Computed values

crystal & system & functional & remark & result \\
\hline
AlMe2(OiPr) adsorbed on hydroxylated monoclinic HfO2(-111), with 2.3 terminal OH and 2.3 bridging OH per nm² & coverage 0.76 × 10¹⁴ cm⁻², molecular state & r2SCAN+rVV10 & not checked against measurements; counts from the monomer, though the vapour can be largely dimers & adsorption energy (negative if bound) -3.25 eV \\
H$_2$S on CH$_3$-terminated Si(111), all top-layer Si dangling bonds capped by CH$_3$ & coverage 0.87 × 10¹⁴ cm⁻², molecular state & HSE06-D3//r2SCAN+rVV10 & not checked against measurements & adsorption energy (negative if bound) -0.16 eV \\
atomic Cl adsorbed on Si0.5Ge0.5(100), with OH on each dimer's Si and H on its Ge, on alternate sides of the row & coverage of 0.82 × 10¹⁴ cm⁻² & rev-vdW-DF2//r2SCAN+rVV10 & not checked against measurements; one random arrangement of the alloy; a bond of the surface opens & adsorption energy (negative if bound) -2.28 eV; binding energy relative to ½ Cl$_2$ (negative = more stable than ½ Cl$_2$) -0.87 eV \\
Al(CH$_3$)$_2$Cl adsorbed on the Mo (321) facet & - & r2SCAN+rVV10//rev-vdW-DF2 & the same calculation in rev-vdW-DF2 missed its lab check; some starts fell apart, so it may be short-lived & adsorption energy E$_{ads}$ (negative = bound) -3.13 eV; formation energy taking Al(s), CH$_4$(g), HCl(g) and H$_2$(g) as the reference states -2.91 eV \\
hexane adsorbed on α-cristobalite SiO2(101) with 4.9 single silanols per nm² & coverage 0.61 × 10¹⁴ cm⁻², molecular state & HSE06-D3//r2SCAN+rVV10 & the same calculation in r2SCAN+rVV10 missed its lab check & adsorption energy (negative if bound) -0.53 eV \\
bis(N,N'-diisopropylacetamidinato)magnesium adsorbed on hydroxylated α-Al2O3(0001), with 15.3 bridging OH per nm² & coverage 0.73 per nm², intact & r2SCAN+rVV10 & not checked against measurements & adsorption energy (negative if bound) -1.65 eV \\
CHF$_3$/β-Si$_3$N$_4$(0001) (clean surface) & coverage 0.67 × 10¹⁴ cm⁻², molecular state & r2SCAN+rVV10 & not checked against measurements; the surface is metastable, as it has a lower form; at best metastable, as a reacted form is lower in r2SCAN+rVV10 & adsorption energy (negative if bound) -0.95 eV \\
CF$_4$ on the bare (101) surface of anatase TiO$_2$ & coverage 0.86 × 10¹⁴ cm⁻², molecular state & r2SCAN+rVV10 & not checked against measurements & adsorption energy (negative if bound) -0.33 eV \\